crystal; space group; case; functional; remark; result
ordered PbTe0.5S0.5; R-3m; under uniaxial strain of -1% in the [11-20] direction; DFT-PBEsol; -; "energy relative to the unstrained cell 0.539 meV/atom; uniaxial stress, positive in tension -0.551 GPa"
AlSc5N6; C2/m; (001) biaxial strain, ε = +2%; SevenNet-0 (machine-learned potential); -; "energy relative to the unstrained cell 9.747 meV/atom; mean in-plane stress, positive in tension 6.859 GPa"
KCd4P3; R-3m; -; DFT (r2SCAN); -; calculated band gap 0.34 eV
Fe2BiTiO6; R3; under uniaxial strain of -2.25% in the [0001] direction; DFT-PBEsol; not the ground state; mean transverse strain 0.626 %